## Nb3Rh3Ir2 (space group Pmmm, orthorhombic)
r2SCAN results
interband ε2 (0.5 eV): 56
interband ε2 (0.75 eV): 52
interband ε2 (1 eV): 41
interband ε2 (1.25 eV): 44
interband ε2 (1.5 eV): 48
interband ε2 (2 eV): 37

## Pt2Cu3Ga (space group Pmm2, orthorhombic)
r2SCAN results
interband ε2 (0.5 eV): 42
interband ε2 (0.75 eV): 36
interband ε2 (1 eV): 30
interband ε2 (1.25 eV): 24
interband ε2 (1.5 eV): 20
interband ε2 (2 eV): 22